When Au2PTe3I2 (Pm) is calculated with PET-OMat-S (machine-learned potential) (remark: doubtful: the cell and its end members may not have kept one structure), the mixing enthalpy with respect to Pmma AuTe2I and Pmma AuP2I is 11.42 meV per atom. When β-InGaO3 is calculated with TPSS, the formation energy from the elements is -1.69 eV per atom. When the (100) surface of In3P2Sb (I-4m2) (8.6 Å film) is calculated with HSE06, the electron affinity χ is 3.69 eV. We ran r²SCAN on HfNb5N6 (P-6m2) and found that its formation energy from the elements is -1.44 eV per atom. We ran PBEsol on Bi2TaSbO8 (Cm) and found that its average volume per atom is 13.6 Å³ per atom. When an atomically thin sheet of 1T-TiSSe (3L) is calculated with rVV10, the theoretical VBM–CBM gap is 0.00 eV. We ran PBE+D3(BJ) on a neutral Se-on-S antisite defect in Mo4SSe4Te3 (P3m1) (48 atoms per supercell, pure elements as reference) and found that its formation energy E_f is 0.38 eV. We ran HSE06@PBE on an atomically thin sheet of InGaSe2 and found that its theoretical VBM–CBM gap is 2.07 eV.